{"compound": "CrZrCN", "space_group": "R3m, no. 160", "method": "r2SCAN+SOC", "remark": "not the ground state", "net spin moment [μB/atom]": 0.68}
{"compound": "LiZrRhPb", "space_group": "F-43m", "method": "DFT (LDA)", "formation energy from the elements [eV per atom]": -0.61}
{"compound": "Pb2TeCl2", "space_group": "R-3m", "method": "optB88-vdW", "frequency of the lowest Γ-point optical mode (negative values denote imaginary frequencies) [cm-1]": 40.13}
{"compound": "Al6P5As", "space_group": "Pmm2", "system": "on the lattice of Ga6P5As", "method": "DD-RSH-CAM", "theoretical direct band gap [eV]": 2.237}
{"compound": "GeSiC2", "space_group": "R3m", "system": "at 5 GPa", "method": "HSE12s", "theoretical bandgap energy [eV]": 1.00}
{"compound": "Ge2Sn5C", "space_group": "Pmm2, no. 25", "method": "DFT-PBEsol", "remark": "without LO-TO splitting", "highest optical phonon frequency at Γ [cm-1]": 525}
{"compound": "CuPbGeAs3", "space_group": "P1", "method": "DFT-r2SCAN", "atomic volume [Å³/atom]": 24.6}
{"compound": "AlNbO4 (aluminum niobate)", "space_group": "F-43m, no. 216", "system": "at 2 GPa", "method": "DFT-PBEsol", "remark": "without LO-TO splitting", "highest optical phonon frequency at Γ [cm-1]": 1060}
{"compound": "Ba2AgAs", "space_group": "R-3m, no. 166", "method": "DFT (LDA)", "theoretical direct band gap [eV]": 0.700}
{"compound": "BaSrAlTaO6", "space_group": "F-43m", "method": "DFT-PBEsol", "remark": "doubtful", "directional harmonic mean hole mass ⟨1/mh*⟩⁻¹ [mₑ]": 1.137}
{"compound": "KO2Cl", "space_group": "C2/c, no. 15", "method": "GAM", "remark": "doubtful", "directional harmonic mean hole mass ⟨1/mh*⟩⁻¹ [mₑ]": 4.404}
{"compound": "Y2Pt3PdGa2", "space_group": "P3m1, no. 156", "method": "DFT-r2SCAN", "ρab (phonon-limited, 300 K) [micro-ohm cm]": 18.30, "phonon-limited resistivity along the c axis at 300 K [micro-ohm cm]": 36.23, "electron-phonon interaction constant lambda": 0.401, "electronic MFP λe (T = 300 K) [nm]": 6.895}
{"compound": "La3AuGa2", "space_group": "P4/mmm, no. 123", "method": "DFT-HSE06", "theoretical bandgap energy [eV]": 0.00}
{"compound": "RuAlO4", "space_group": "P21/c, no. 14", "method": "DFT (LDA)", "remark": "doubtful: it includes the strain energy of another functional's geometry", "formation energy from the elements [eV per atom]": -2.20}
{"compound": "CaMn2Sn2", "space_group": "I4/mmm, no. 139", "system": "on the lattice of BaMn2Sn2", "method": "DFT (LDA)", "net spin moment [μB/atom]": 0.00}
{"compound": "Fe2Pd4CuPt", "space_group": "Cmmm, no. 65", "system": "at 8 GPa", "method": "DFT-r2SCAN", "remark": "without LO-TO splitting", "highest optical phonon frequency at Γ [cm-1]": 262}
{"compound": "Ge6SiC", "space_group": "R3m, no. 160", "system": "+1% uniaxial strain along [0001]", "method": "GFN1-xTB (tight binding)", "atomic volume [Å³/atom]": 21.2}
{"compound": "TiAu3", "space_group": "Pm-3m, no. 221", "method": "DFT (LDA)", "atomic volume [Å³/atom]": 16.5}
{"compound": "Ag2PbGeS2Se2", "space_group": "C2, no. 5", "method": "DFT-PBEsol", "remark": "doubtful", "static dielectric constant": 31.3}
{"compound": "CaZrZnGa", "space_group": "F-43m, no. 216", "method": "DFT-PBEsol", "elastic modulus C44 [GPa]": 58.09, "unscreened plasma energy averaged over polarisation directions [eV]": 3.857, "product of resistivity and electron mean free path, averaged over directions [10⁻¹⁶ Ω m²]": 12.97, "ν (Hill average)": 0.274, "longitudinal wave velocity of the polycrystalline aggregate [km/s]": 4.777, "polycrystalline transverse sound velocity [km/s]": 2.663}
{"compound": "ordered YZn2Al0.5Ga1.5", "space_group": "C222, no. 21", "method": "r2SCAN+SOC", "atomic volume [Å³/atom]": 17.9}
{"compound": "Zr3Pd5AuAl3", "space_group": "Imm2, no. 44", "method": "AM05", "remark": "doubtful: it includes the strain energy of another functional's geometry", "ΔE_mix vs. Fm-3m ZrAu2Al and Fm-3m ZrPd2Al [meV/atom]": -0.438}
{"compound": "InGa3NAs3", "space_group": "Amm2", "method": "DFT-r2SCAN", "frequency of the lowest Γ-point optical mode (negative values denote imaginary frequencies) [cm-1]": 23.05}
{"compound": "KBe4Sb3", "space_group": "P4/mmm, no. 123", "method": "DFT-HSE06", "B0 [GPa]": 36}
{"compound": "Ca2ZnO3", "space_group": "Immm, no. 71", "method": "DFT-PBEsol", "remark": "doubtful", "relative permittivity εr (electronic contribution, averaged over directions)": 4.573, "zero-frequency electronic refractive index (directional average)": 2.139}
{"compound": "TaAuPtPd", "space_group": "I-4m2, no. 119", "method": "HISS", "atomic volume [Å³/atom]": 15.7}
{"compound": "ScIr3Al2", "space_group": "P4/mmm, no. 123", "method": "DFT-PBEsol", "B0 [GPa]": 222}
{"compound": "ZrAgAl2", "space_group": "P4/mmm, no. 123", "method": "EAM (force field)", "remark": "without LO-TO splitting", "highest optical phonon frequency at Γ [cm-1]": 258}
{"compound": "MgLaPdSi2", "space_group": "F222, no. 22", "method": "HISS", "atomic volume [Å³/atom]": 19.2}
{"compound": "TiPtRhZn", "space_group": "I-4m2, no. 119", "method": "HISS+SOC", "theoretical bandgap energy [eV]": 0.00}
{"compound": "Cu2CdVS2Se2", "space_group": "Fmm2", "system": "on the lattice of Cu2CdSnS2Se2", "method": "DFT (LDA)", "theoretical bandgap energy [eV]": 0.00}
{"compound": "TlSeS", "space_group": "P21/c, no. 14", "method": "DFT-PBEsol", "formation energy from the elements [eV per atom]": -0.02}